formula	theory	remark	result
fcc Co(110)/rutile IrO₂(100) junction	r²SCAN+rVV10	-	work of separation 3.12 J/m²; shortest distance across 1.81 Å; contact potential -1.68 eV
R-3m LaCuO2(01-12) on F-43m GaSb(100)	r²SCAN+rVV10	-	work of separation 0.85 J/m²; shortest distance across 1.93 Å; interface dipole -1.54 eV
hexagonal MoN(101̄1)/orthorhombic BaSiN₂(010) junction	r²SCAN+rVV10	this method failed a lab check: work of separation	work of separation 1.20 J/m²
Fd-3m La2Zr2O7(110) on Fm-3m SrO(100)	r²SCAN+rVV10	-	work of separation 1.12 J/m²; shortest distance across 2.10 Å; interface dipole 1.10 eV
4H SiC(112̄0)/cubic Lu₂O₃(100) junction	r²SCAN+rVV10	-	work of separation 1.86 J/m²; shortest distance across 1.63 Å; interface dipole 0.45 eV
C15 YRh₂(110)/orthorhombic Na₂PtO₂(011) junction	r²SCAN+rVV10	this method failed a lab check: work of separation	work of separation 1.26 J/m²
Fd-3m LiZn(110) on Fd-3m Mg2GeO4(110)	r²SCAN+rVV10	this method failed a lab check: work of separation	work of separation 2.74 J/m²
brownmillerite Ba₂In₂O₅(100)/1:2 ordered perovskite Ba₃MgNb₂O₉(101̄2) junction	r²SCAN+rVV10	-	work of separation 1.73 J/m²; shortest distance across 2.01 Å; interface dipole 0.89 eV
interface between TiN(001) and molybdenum disilicide-structured WSi₂(001)	r²SCAN+rVV10	-	work of separation 2.00 J/m²; work of adhesion (at most twice the metal's surface energy) 2.00 J/m²; spacing 2.31 Å
interface between In(101) and TaN-terminated ε-Fe2N-structured Ta₂N(101̄1)	r²SCAN+rVV10	-	work of separation 1.74 J/m²; work of adhesion (at most twice the metal's surface energy) 1.03 J/m²; contact angle 0 degrees; spacing 2.08 Å
interface between Ag(111) and HfO₂(101) (tetragonal zirconia type)	r²SCAN+rVV10	this method failed a lab check: a work of adhesion's change between two substrates	work of separation 0.68 J/m²; work of adhesion (at most twice the metal's surface energy) 0.68 J/m²; contact angle 117 degrees
η′-Cu₆Sn₅(110)/orthorhombic Ru₅Si₃(010) junction	r²SCAN+rVV10	-	work of separation 3.06 J/m²; shortest distance across 2.41 Å; contact potential -0.24 eV
Fm-3m Co(111) on I4/mmm K2UO4(001)	r²SCAN+rVV10	this method failed a lab check: work of separation	work of separation 0.45 J/m²
F-43m CuI(110) on I-42d ZnSnAs2(110)	r²SCAN+rVV10	-	work of separation 0.92 J/m²; shortest distance across 2.30 Å; interface dipole -0.13 eV
L10 MnPt(001)/cubic BaS(100) junction	r²SCAN+rVV10	this method failed a lab check: work of separation	work of separation 1.20 J/m²
F-43m GaN(100) on Pa-3 RuTe2(100)	r²SCAN+rVV10	-	work of separation 2.44 J/m²; shortest distance across 2.12 Å; interface dipole 2.12 eV
δ-NbN(100)/bcc Ra(110) junction	r²SCAN+rVV10	-	work of separation 0.99 J/m²; shortest distance across 2.87 Å; contact potential 0.82 eV
cubic TiN(100)/α-Po(100) junction	r²SCAN+rVV10	-	work of separation 1.17 J/m²; shortest distance across 3.01 Å; contact potential -1.73 eV
cubic NbC(100)/perovskite GdScO₃(001) junction	r²SCAN+rVV10	this method failed a lab check: work of separation	work of separation 1.92 J/m²
cubic InSb(110)/hexagonal CdSe(101̄0) junction	r²SCAN+rVV10	-	work of separation 0.34 J/m²; shortest distance across 2.67 Å; interface dipole -0.36 eV
P6/mmm ScB2(10-11) on P63mc Ru7B3(10-10)	r²SCAN+rVV10	-	work of separation 4.33 J/m²; shortest distance across 1.80 Å; contact potential -0.99 eV
interface between Pd(001) and Al-terminated γ-LiAlO2-structured LiAlO₂(101)	r²SCAN+rVV10	this method failed a lab check: a work of adhesion's change between two substrates	work of separation 1.58 J/m²; work of adhesion (at most twice the metal's surface energy) 1.58 J/m²; contact angle 104 degrees
hexagonal Sc₂O₂S(0001)/tetragonal LuVO₄(100) junction	r²SCAN+rVV10	-	work of separation 1.02 J/m²; shortest distance across 2.08 Å; interface dipole -0.76 eV
D022 NbGa₃(001)/cubic SrHg(110) junction	r²SCAN+rVV10	-	work of separation 1.80 J/m²; shortest distance across 2.71 Å; contact potential 1.76 eV